Relaxed structures from a DFT study of these cases:
- N on O's site near the interface of amorphous HfO2 on amorphous InGaZn4O7
- N on O's site with added H near the interface of amorphous HfO2 on amorphous InGaZn4O7

They can include metastable forms and reference structures, such as a clean host or a free molecule. Learned potentials proposed many of the starting structures, and made any amorphous part.

A periodic cell (Ga11HHf40In11NO156Zn44, charge +6), relaxed in r2SCAN:
264
Lattice="11 0 0 0 11 0 0 0 26.5684" pbc="T T T"
O 4.422 8.579 0.127
O 2.939 6.487 0.65
O 10.931 7.153 0.619
In 1.579 2.501 0.805
O 6.804 8.995 0.908
O 9.711 9.555 0.871
Zn 0.19 10.813 1.033
Zn 7.318 7.106 1.095
O 6.151 5.552 1.28
Zn 2.817 8.374 1.347
O 1.388 4.452 1.425
Zn 5.823 1.758 1.458
O 1.81 9.923 1.608
In 7.984 10.556 1.583
O 5.119 10.938 1.594
Zn 4.391 5.956 1.937
O 10.866 1.587 1.975
Zn 10.123 8.029 2.191
O 7.742 1.452 2.309
Zn 3.294 10.96 2.295
O 2.624 1.783 2.462
O 5.296 3.264 2.524
Zn 5.59 9.131 2.47
O 8.857 4.077 2.566
Zn 6.889 4.279 2.593
Ga 9.288 2.321 2.734
O 8.407 7.258 2.75
O 4.279 7.817 2.791
Zn 1.51 5.168 3.151
O 7.002 9.95 3.65
Zn 0.947 1.726 3.675
In 3.691 3.171 3.719
O 3.433 5.45 3.654
O 0.1 6.296 3.855
In 8.933 5.64 3.996
O 10.224 9.046 3.964
O 3.853 10.473 4.2
O 1.682 3.44 4.357
Ga 3.706 7.163 4.422
Zn 5.67 0.076 4.479
O 9.867 1.751 4.49
O 6.993 4.771 4.533
Zn 8.143 8.637 4.465
O 2.148 8.213 4.678
Ga 0.348 7.835 4.838
Zn 10.037 10.82 4.788
O 5.005 1.931 4.968
O 1.098 0.198 5.136
Ga 2.545 9.941 5.299
Zn 6.408 3.188 5.362
Zn 0.705 4.608 5.579
O 8.068 7.104 5.605
O 9.752 4.795 5.76
O 4.853 7.266 5.85
Zn 6.372 5.997 5.972
Zn 9.425 2.894 6.1
O 8.815 10.133 6.191
Ga 0.958 1.337 6.634
O 1.953 5.692 6.649
Zn 4.427 1.375 6.674
O 5.281 4.317 6.715
O 0.043 7.878 6.67
O 5.808 10.702 6.653
O 7.655 2.207 6.754
O 0.341 3.013 6.85
Ga 7.634 0.305 6.93
Zn 5.126 8.795 6.983
Zn 3.578 4.889 7.099
In 9.262 6.41 7.14
O 2.914 9.293 7.068
O 2.642 1.005 7.338
Zn 1.923 7.469 7.533
Zn 10.178 9.416 7.57
O 10.636 0.507 7.666
O 7.443 5.418 7.961
Zn 0.939 4.372 8.182
In 6.425 3.567 8.385
O 5.043 1.976 8.457
O 10.528 5.563 8.546
Ga 2.45 10.465 8.503
O 5.973 8.283 8.739
Zn 5.604 0.166 8.838
O 2.738 4.122 8.822
O 7.549 10.993 8.799
O 9.13 7.938 8.877
O 0.752 9.652 9.103
O 3.033 7.232 9.182
Zn 3.216 2.315 9.28
Ga 0.133 0.597 9.415
O 4.013 10.379 9.515
In 6.677 6.368 9.642
O 0.088 2.936 9.711
O 1.889 0.902 9.863
Zn 4.341 8.456 9.904
O 5.309 4.809 10.001
Ga 9.964 6.504 9.973
In 7.639 9.159 9.967
In 3.268 5.531 10.346
Zn 7.965 1.145 10.397
O 7.23 2.907 10.432
N 10.778 3.751 10.573
O 9.845 0.372 10.68
O 8.485 5.802 10.876
In 0.159 9.019 11.04
O 0.343 6.935 11.101
O 3.889 2.149 11.182
O 6.654 7.711 11.269
Zn 5.455 3.312 11.397
O 7.065 10.757 11.438
In 3.419 0.086 11.535
O 9.151 8.704 11.487
O 10.139 3.253 11.581
Zn 8.231 4.057 11.648
O 4.374 9.143 11.813
O 2.199 4.636 11.94
O 1.699 9.907 12.085
Zn 10.401 1.327 12.245
O 3.979 6.597 12.151
Zn 2.429 2.766 12.326
Zn 8.327 7.103 12.469
Zn 2.761 8.269 12.564
Zn 8.592 10.157 12.609
Zn 0.841 5.869 12.686
Ga 5.354 7.749 12.669
O 1.036 1.618 13.083
Zn 6.153 0.074 13.158
O 5.108 4 13.214
H 10.523 4.027 13.299
O 4.259 0.498 13.475
Zn 3.516 5.172 13.465
O 9.132 0.857 13.615
O 8.307 3.954 13.561
O 6.656 6.873 13.74
O 1.623 7.342 13.74
O 6.522 1.871 13.929
O 9.599 6.532 13.868
O 10.327 9.656 13.858
Zn 1.052 10.721 13.867
O 0.133 4.376 13.976
Zn 6.541 4.91 14.066
O 7.278 9.716 14.192
O 2.842 2.908 14.318
Zn 10.851 7.903 14.429
Ga 8.236 2.23 14.453
O 4.559 8.361 14.61
Hf 4.742 2.387 14.73
Hf 0.966 2.663 15.038
O 2.15 9.782 15.136
Zn 4.055 10.299 15.06
O 3.053 5.681 15.238
Hf 9.389 5.134 15.304
Hf 9.044 10.264 15.325
Hf 6.652 8.083 15.466
O 0.645 0.87 15.688
O 9.64 3.018 15.668
Hf 2.632 7.662 15.688
O 7.463 5.072 15.778
O 8.574 8.302 16.015
O 4.793 0.899 16.134
O 8.051 0.943 16.086
O 4.955 3.848 16.128
O 0.704 7.649 16.221
O 1.672 3.461 16.727
O 10.349 9.855 16.736
O 5.985 9.467 16.822
O 5.827 6.891 16.91
Hf 3.3 4.732 17.013
O 9.724 5.919 17.098
Hf 1.368 10.421 17.075
O 3.074 9.142 17.243
Hf 8.989 2.139 17.517
O 3.235 6.696 17.536
Hf 6.526 5.001 17.601
Hf 10.226 7.904 17.585
Hf 5.953 0.366 17.669
Hf 4.703 8.214 18.046
O 2.155 0.924 18.068
O 7.456 3.26 18.142
O 10.432 0.97 18.334
O 10.302 3.551 18.29
O 4.777 4.626 18.54
Hf 1.02 2.443 18.602
O 7.759 0.663 18.68
O 0.542 9.265 18.733
O 7.681 6.046 18.884
O 8.8 8.733 18.891
O 4.963 10.14 18.921
O 2.288 4.098 19.139
O 5.287 1.726 19.197
O 0.171 6.63 19.201
Hf 9.517 5.184 19.297
Hf 9.432 10.622 19.624
O 5.58 7.598 19.783
Hf 4.196 3.451 20.118
Hf 7.664 7.777 20.308
Hf 7.208 2.134 20.399
Hf 1.615 5.644 20.399
Hf 4.412 0.144 20.54
O 0.624 2.135 20.547
O 8.608 3.72 20.467
Hf 1.226 8.938 20.567
O 2.467 10.483 20.596
O 2.676 7.477 20.661
O 8.994 1.213 20.792
O 10.839 4.726 20.912
O 8.951 6.497 21.027
O 3.351 1.849 21.057
O 5.91 3.591 21.092
O 10.893 10.443 21.068
O 8.366 9.613 21.235
O 6.225 0.61 21.386
O 3.412 4.9 21.355
Hf 9.989 2.81 21.66
Hf 4.676 7.467 21.679
O 4.715 9.564 21.817
Hf 1.603 0.907 21.886
O 0.013 7.942 22.044
O 6.699 8.087 22.159
O 1.343 5.842 22.484
O 7.774 2.567 22.644
O 5.745 5.964 22.552
Hf 10.068 6 22.661
Hf 6.572 10.112 22.725
O 1.554 3.048 22.863
O 1.567 9.675 22.938
Hf 9.928 9.889 22.883
O 10.818 1.136 23.005
Hf 6.502 4.155 23.024
O 10.197 3.977 23.322
Hf 2.79 4.462 23.294
O 3.59 7.429 23.379
O 8.194 5.504 23.506
Hf 1.546 7.666 23.52
O 4.594 3.483 23.621
O 8.293 10.882 23.575
O 2.596 0.873 23.671
O 8.924 8.192 23.714
Hf 7.086 7.152 24.094
O 5.722 0.615 24.181
O 6.072 8.952 24.502
Hf 0.389 2.492 24.571
O 10.946 6.737 24.573
Hf 7.711 1.504 24.675
Hf 4.105 1.842 24.843
O 10.782 9.707 24.762
O 2.421 5.737 24.852
Hf 1.872 10.439 24.93
O 7.154 3.568 24.995
Zn 9.064 4.157 25.048
O 9.483 2.076 25.208
O 5.599 6.085 25.179
O 2.147 8.451 25.313
O 2.365 2.99 25.385
Hf 3.927 7.146 25.456
Hf 9.843 8.145 25.697
O 3.654 0.028 25.81
O 10.926 4.139 25.805
O 8.16 7.084 25.897
O 0.883 0.913 26.009
Hf 5.537 10.173 26.105
O 7.222 0.414 26.323
Zn 5.872 4.383 26.277
O 5.066 2.592 26.395
Hf 1.062 5.684 26.43

A periodic cell (Ga11HHf40In11NO156Zn44, charge +5, net moment 1 μB), relaxed in r2SCAN:
264
Lattice="11 0 0 0 11 0 0 0 26.5684" pbc="T T T"
O 4.404 8.566 0.11
O 2.917 6.481 0.626
O 10.909 7.142 0.601
In 1.555 2.488 0.788
O 9.688 9.55 0.833
O 6.782 8.996 0.9
Zn 0.174 10.8 1.006
Zn 7.295 7.112 1.091
O 6.128 5.558 1.29
Zn 2.788 8.38 1.306
Zn 5.831 1.746 1.42
O 1.366 4.445 1.403
O 1.778 9.917 1.622
In 7.968 10.559 1.559
O 5.092 10.939 1.566
Zn 4.37 5.995 1.914
O 10.859 1.583 1.955
Zn 10.102 8.026 2.162
O 7.753 1.458 2.291
Zn 3.271 10.971 2.257
O 2.602 1.794 2.453
O 5.33 3.225 2.541
Zn 5.561 9.157 2.461
O 8.868 4.103 2.561
Zn 6.897 4.281 2.579
Ga 9.29 2.342 2.699
O 8.391 7.258 2.748
O 4.25 7.838 2.768
Zn 1.498 5.184 3.116
O 3.424 5.463 3.628
O 6.988 9.969 3.632
Zn 0.932 1.762 3.675
In 3.683 3.183 3.685
O 0.096 6.335 3.806
O 10.192 9.086 3.912
In 8.95 5.658 4.011
O 3.857 10.525 4.149
O 1.674 3.478 4.329
Ga 3.663 7.182 4.398
Zn 8.124 8.641 4.43
Zn 5.668 0.107 4.476
O 9.877 1.805 4.458
O 7.012 4.763 4.514
O 2.13 8.256 4.625
Zn 10.023 10.865 4.719
Ga 0.336 7.884 4.784
O 4.969 1.978 5.001
O 1.102 0.211 5.151
Ga 2.573 9.958 5.262
Zn 6.369 3.229 5.392
Zn 0.73 4.654 5.564
O 8.044 7.12 5.598
O 9.789 4.877 5.803
Zn 6.351 6.064 5.831
O 4.846 7.298 5.785
Zn 9.408 2.966 6.053
O 8.849 10.278 6.162
O 10.957 7.917 6.577
O 5.823 10.727 6.626
Ga 0.943 1.303 6.657
Zn 4.388 1.332 6.674
O 1.986 5.689 6.666
O 7.664 2.255 6.757
O 0.314 2.98 6.785
O 5.376 4.454 6.787
Ga 7.618 0.35 6.939
Zn 5.037 8.817 6.966
O 3.075 9.456 6.993
Zn 3.63 4.945 7.122
In 9.277 6.534 7.195
O 2.616 1.107 7.441
Zn 10.131 9.488 7.57
O 10.767 0.456 7.844
Zn 1.479 7.306 7.832
Zn 1.001 4.263 8.106
O 7.711 5.275 8.065
O 5.078 1.962 8.428
In 6.507 3.513 8.385
O 10.902 5.853 8.462
Ga 2.374 10.444 8.476
O 9.016 8.191 8.626
O 5.858 8.2 8.735
O 7.5 0.028 8.815
Zn 5.554 0.119 8.807
O 2.779 4.055 8.844
O 0.983 9.22 8.882
Zn 3.233 2.216 9.256
O 2.784 7.082 9.421
Ga 0.073 1.121 9.52
O 10.876 3.047 9.5
In 6.771 6.348 9.517
O 3.964 10.342 9.498
Zn 4.181 8.373 9.801
O 1.823 0.779 9.937
In 7.684 9.152 9.918
O 5.417 4.784 10.002
Ga 10.346 5.82 10.162
O 7.256 2.834 10.438
In 3.381 5.344 10.426
H 1.417 6.944 10.426
Zn 7.965 1.071 10.472
N 10.803 3.863 10.57
O 9.909 0.452 10.766
O 8.668 5.745 10.822
In 0.196 9.103 10.789
O 0.589 6.94 11.002
O 3.918 2.076 11.148
O 6.859 7.588 11.189
Zn 5.522 3.203 11.411
O 9.295 8.7 11.429
O 7.177 10.629 11.515
In 3.474 10.976 11.547
O 10.196 3.36 11.628
Zn 8.258 4.016 11.61
O 4.454 9.03 11.704
O 2.177 4.561 12.025
O 1.759 9.71 12.076
O 4.024 6.49 12.167
Zn 2.439 2.661 12.29
Zn 8.499 7.072 12.34
Zn 10.326 1.504 12.375
Ga 5.451 7.651 12.403
Zn 2.848 8.131 12.748
Zn 8.712 10.082 12.665
O 1.056 1.539 13.098
O 5.244 3.976 13.186
Zn 0.855 5.431 13.206
Zn 6.161 10.844 13.245
O 4.297 0.377 13.471
O 8.21 4.053 13.501
Zn 3.602 5.024 13.482
O 9.734 6.426 13.711
O 6.533 7.003 13.719
Zn 1.058 10.608 13.671
O 9.178 0.948 13.826
O 6.527 1.733 13.796
O 1.528 7.151 13.816
O 10.329 9.709 13.908
Zn 6.548 5.035 14.097
O 3.027 2.877 14.195
O 7.361 9.596 14.252
Ga 8.121 2.355 14.363
Zn 10.791 7.91 14.384
O 0.211 4.104 14.517
O 3.885 8.513 14.507
Hf 4.853 2.358 14.716
Hf 1.197 2.416 15.099
Zn 3.795 10.403 15.182
O 1.864 0.161 15.319
Hf 9.492 5.059 15.25
O 3.157 5.574 15.258
Hf 9.005 10.325 15.419
Hf 6.889 7.855 15.569
O 7.52 5.699 15.713
Hf 2.603 7.48 15.68
O 8.705 3.257 15.854
O 4.838 0.911 16.149
O 5.215 3.879 16.065
O 8.75 8.296 16.057
O 0.745 8.108 16.159
O 7.847 0.739 16.322
O 10.899 1.802 16.444
O 2.122 3.233 16.724
O 6.068 9.335 16.801
O 9.965 5.98 16.924
O 5.652 6.839 16.887
O 10.311 10.068 16.862
O 3.101 9.21 16.95
Hf 3.456 4.71 17.066
Hf 1.352 10.367 17.182
Hf 9.02 2.077 17.542
Hf 6.633 4.942 17.495
Hf 6.059 0.303 17.596
O 3.119 6.689 17.584
Hf 10.291 7.904 17.613
Hf 4.667 8.211 17.998
O 2.123 0.816 18.19
O 7.536 3.324 18.295
O 10.29 3.604 18.3
Hf 0.993 2.425 18.42
O 4.906 4.616 18.526
O 10.376 0.997 18.663
O 7.758 6.125 18.739
O 0.701 9.111 18.743
O 7.731 0.713 18.832
O 4.948 10.116 18.841
O 8.87 8.741 18.923
O 2.327 4.114 19.069
O 5.285 1.719 19.172
O 0.12 6.574 19.181
Hf 9.483 5.144 19.323
O 5.577 7.594 19.737
Hf 9.341 10.666 19.719
Hf 4.213 3.417 20.081
Hf 1.621 5.627 20.342
Hf 7.654 7.774 20.276
Hf 4.431 0.141 20.471
O 0.733 2.185 20.493
Hf 7.214 2.164 20.472
O 8.636 3.728 20.599
O 2.669 7.452 20.632
Hf 1.239 8.941 20.637
O 2.484 10.481 20.6
O 10.85 4.744 20.911
O 8.965 1.218 20.992
O 8.896 6.477 21.028
O 3.409 1.836 21.085
O 5.883 3.62 21.102
O 10.879 10.422 21.078
O 3.387 4.865 21.324
O 8.313 9.598 21.28
O 6.204 0.582 21.373
Hf 10.129 2.788 21.615
Hf 4.658 7.462 21.649
Hf 1.643 0.926 21.837
O 4.71 9.544 21.77
O 10.977 7.926 22.064
O 6.678 8.063 22.137
O 1.337 5.84 22.456
O 5.703 5.967 22.544
Hf 10.049 5.96 22.634
O 7.559 2.511 22.723
Hf 6.541 10.092 22.712
O 1.52 3.049 22.849
O 1.618 9.618 22.914
Hf 9.882 9.899 22.884
O 10.852 1.115 22.99
Hf 6.443 4.161 23.069
O 10.169 3.939 23.3
Hf 2.765 4.466 23.254
O 3.568 7.416 23.357
O 8.175 5.491 23.508
Hf 1.516 7.635 23.527
O 4.551 3.482 23.642
O 8.255 10.867 23.6
O 2.587 0.868 23.652
O 8.879 8.204 23.726
Hf 7.064 7.144 24.074
O 5.674 0.58 24.202
O 6.024 8.922 24.488
Hf 0.359 2.47 24.562
O 10.905 6.702 24.563
Hf 7.66 1.518 24.654
O 10.784 9.675 24.726
Hf 4.066 1.831 24.841
O 2.396 5.73 24.83
Hf 1.855 10.421 24.888
O 7.139 3.584 25.049
Zn 9.04 4.153 25.042
O 9.454 2.054 25.178
O 5.577 6.059 25.162
O 2.125 8.435 25.314
O 2.322 2.97 25.386
Hf 3.914 7.139 25.427
Hf 9.812 8.129 25.677
O 3.611 0.015 25.811
O 10.892 4.125 25.796
O 8.131 7.074 25.894
O 0.856 0.884 25.984
Hf 5.507 10.171 26.083
O 7.166 0.435 26.333
Zn 5.837 4.382 26.297
O 5.012 2.599 26.398
Hf 1.036 5.672 26.406

A periodic cell (Ga11HHf40In11NO156Zn44, charge +5, net moment 1 μB), relaxed in r2SCAN:
264
Lattice="11 0 0 0 11 0 0 0 26.5684" pbc="T T T"
O 4.405 8.572 0.175
O 2.949 6.485 0.639
O 10.935 7.14 0.565
O 9.711 9.525 0.807
In 1.494 2.487 0.87
O 6.762 9.004 0.96
Zn 0.193 10.773 1.009
Zn 7.289 7.126 1.084
O 6.137 5.558 1.274
O 1.358 4.468 1.446
Zn 2.823 8.362 1.395
Zn 5.824 1.791 1.509
O 1.801 9.908 1.632
In 8 10.543 1.562
O 5.107 10.976 1.567
O 10.829 1.565 1.968
Zn 4.383 5.971 1.952
O 7.747 1.467 2.232
Zn 10.127 7.971 2.168
Zn 3.275 10.998 2.253
O 2.58 1.796 2.511
Zn 5.555 9.182 2.535
O 5.28 3.282 2.583
O 8.836 4.121 2.58
Zn 6.864 4.322 2.628
Ga 9.262 2.362 2.701
O 8.377 7.276 2.74
O 4.282 7.815 2.826
Zn 1.447 5.23 3.158
O 3.389 5.472 3.649
Zn 0.899 1.766 3.713
In 3.636 3.218 3.743
O 0.047 6.454 3.698
O 7.001 10.015 3.651
O 10.18 9.137 3.897
In 8.93 5.689 4.027
O 3.895 10.5 4.107
O 1.611 3.504 4.327
Zn 8.123 8.654 4.412
Zn 5.67 0.138 4.527
O 9.844 1.829 4.453
Ga 3.669 7.163 4.459
O 6.995 4.795 4.562
O 2.138 8.268 4.638
Zn 9.999 10.897 4.701
Ga 0.33 7.934 4.774
O 4.923 2.003 5.034
O 1.12 0.235 5.154
Ga 2.597 9.982 5.235
Zn 6.285 3.292 5.444
Zn 0.757 4.64 5.627
O 8.064 7.153 5.602
O 9.819 4.901 5.784
O 4.845 7.288 5.857
Zn 9.375 3.002 6.043
Zn 6.389 6.063 5.969
O 8.842 10.355 6.164
O 10.945 7.946 6.562
O 5.827 10.772 6.617
Ga 0.952 1.284 6.689
Zn 4.366 1.375 6.724
O 1.977 5.718 6.664
O 7.635 2.312 6.766
O 0.261 2.938 6.817
Ga 7.601 0.413 6.945
O 5.29 4.489 6.85
Zn 5.068 8.856 6.971
O 3.138 9.558 6.959
In 9.295 6.55 7.205
Zn 3.686 5.332 7.438
O 2.607 1.157 7.508
Zn 10.081 9.491 7.511
Zn 1.494 7.301 7.826
O 10.896 0.306 7.887
O 7.617 5.359 7.97
Zn 1.012 4.225 8.104
In 6.439 3.554 8.408
O 10.896 5.809 8.439
O 5.057 1.969 8.479
Ga 2.395 10.433 8.488
O 9.098 8.211 8.641
O 5.99 8.278 8.731
Zn 5.574 0.138 8.843
O 7.511 0.057 8.805
O 1.211 9.026 8.937
O 2.705 4.069 8.968
O 3.284 6.896 8.962
Zn 3.206 2.237 9.296
O 10.864 2.954 9.534
In 6.728 6.356 9.516
O 3.993 10.339 9.504
Ga 0.067 1.016 9.568
Zn 4.257 8.383 9.746
In 7.736 9.165 9.898
O 1.817 0.696 9.985
O 5.354 4.829 10.052
Ga 10.405 5.726 10.157
O 7.183 2.849 10.433
Zn 7.901 1.092 10.483
In 3.228 5.448 10.482
N 10.816 3.774 10.587
O 9.801 0.465 10.742
O 8.668 5.676 10.72
In 0.335 8.786 10.78
O 0.6 6.725 11.098
O 3.861 2.075 11.197
O 6.911 7.555 11.222
Zn 5.44 3.261 11.407
O 9.37 8.708 11.422
O 7.146 10.59 11.486
Zn 8.227 3.996 11.58
In 3.452 10.962 11.552
O 10.178 3.299 11.663
O 4.481 9.023 11.683
O 2.126 4.586 12.134
O 1.772 9.656 12.091
O 3.932 6.543 12.207
Zn 8.616 7.035 12.194
Zn 2.394 2.685 12.33
Zn 10.315 1.392 12.353
Ga 5.451 7.623 12.362
Zn 8.716 10.079 12.62
Zn 0.813 5.874 12.878
Zn 2.887 8.191 12.888
O 1.028 1.494 13.106
O 5.121 3.997 13.205
Zn 6.119 10.826 13.207
H 10.857 3.666 13.41
O 4.252 0.33 13.511
O 8.14 4.049 13.475
Zn 3.508 5.074 13.548
O 9.799 6.359 13.596
O 9.034 0.918 13.692
O 6.456 1.76 13.695
Zn 1.069 10.534 13.67
O 6.397 6.991 13.777
O 1.414 7.34 13.978
O 10.313 9.756 13.97
Zn 6.468 5.031 14.077
Ga 8.05 2.328 14.336
O 2.949 2.794 14.27
O 0.116 3.889 14.323
O 7.345 9.63 14.257
Zn 10.601 7.93 14.54
O 3.836 8.521 14.624
Hf 4.812 2.327 14.68
Hf 1.205 2.196 15.157
Hf 9.436 5.057 15.163
O 3.035 5.649 15.293
Zn 3.756 10.394 15.335
O 1.854 0.128 15.354
Hf 8.958 10.417 15.382
Hf 6.884 7.872 15.543
O 7.531 5.642 15.693
O 8.814 3.206 15.782
Hf 2.497 7.592 15.813
O 8.818 8.217 15.866
O 10.637 1.206 16.041
O 5.134 3.891 16.028
O 4.804 0.942 16.17
O 7.724 0.85 16.188
O 0.679 8.472 16.3
O 1.841 3.335 16.715
O 10.158 6.033 16.675
O 6.095 9.359 16.764
O 5.701 6.845 16.903
Hf 3.369 4.704 17.021
O 3.124 9.203 17.063
O 9.829 10.056 17.156
Hf 0.893 10.608 17.19
Hf 9.042 2.005 17.45
Hf 6.609 4.908 17.46
Hf 6.081 0.309 17.552
O 3.11 6.656 17.628
Hf 10.195 7.878 17.609
O 2.07 0.952 18.018
Hf 4.685 8.228 17.99
O 7.525 3.232 18.175
O 10.316 3.543 18.176
O 10.563 0.984 18.536
O 4.883 4.59 18.479
Hf 1.05 2.515 18.63
O 7.833 0.631 18.713
O 7.828 6.017 18.678
O 8.709 8.593 18.835
O 0.4 9.287 18.866
O 5.039 10.103 18.861
O 2.348 4.142 19.118
O 0.109 6.548 19.113
O 5.354 1.702 19.153
Hf 9.505 5.063 19.334
Hf 9.476 10.507 19.556
O 5.595 7.543 19.747
Hf 4.289 3.48 20.092
Hf 1.622 5.698 20.324
Hf 7.657 7.723 20.303
Hf 4.445 0.162 20.426
Hf 7.257 2.06 20.357
O 8.626 3.661 20.496
O 2.479 10.599 20.509
O 0.686 2.241 20.603
O 2.672 7.516 20.582
Hf 1.285 9.031 20.663
O 9.012 1.132 20.823
O 10.863 4.727 20.901
O 3.41 1.898 21.009
O 8.893 6.398 21.032
O 5.969 3.548 21.101
O 8.528 9.455 21.139
O 10.934 10.502 21.132
O 3.522 5.027 21.257
O 6.212 0.58 21.38
Hf 4.682 7.426 21.62
Hf 9.99 2.736 21.698
O 4.637 9.552 21.75
Hf 1.663 0.977 21.862
O 0.019 7.953 22.029
O 6.663 8.158 22.161
O 1.373 5.877 22.415
O 5.836 5.955 22.506
Hf 10.089 5.974 22.646
O 7.815 2.527 22.678
Hf 9.818 9.834 22.791
Hf 6.332 10.152 22.83
O 1.771 9.614 22.854
O 10.892 1.219 23
O 1.733 3.149 22.96
Hf 6.553 4.122 23.036
Hf 2.925 4.622 23.206
O 10.258 3.969 23.31
O 3.59 7.278 23.323
Hf 1.546 7.668 23.511
O 8.194 10.806 23.51
O 8.22 5.462 23.553
O 2.587 0.911 23.677
O 4.634 3.507 23.654
O 8.921 8.116 23.661
Hf 7.074 7.141 24.042
O 5.667 0.595 24.211
O 10.96 6.697 24.545
O 5.925 8.879 24.535
Hf 0.474 2.511 24.577
O 10.838 9.609 24.614
Hf 7.753 1.47 24.667
Hf 4.062 1.9 24.904
O 2.447 5.71 24.861
Hf 1.883 10.435 24.879
O 7.179 3.52 25.01
Zn 9.092 4.123 25.029
O 5.602 6.053 25.146
O 9.523 2.039 25.16
O 2.21 8.452 25.272
Hf 3.952 7.162 25.452
O 2.367 2.925 25.56
Hf 9.847 8.123 25.653
O 3.628 0.036 25.812
O 10.929 4.111 25.822
O 8.127 7.142 25.877
O 0.857 0.85 25.98
Hf 5.502 10.176 26.156
O 7.256 0.335 26.271
Zn 5.899 4.385 26.27
O 5.107 2.587 26.421
Hf 1.083 5.662 26.425
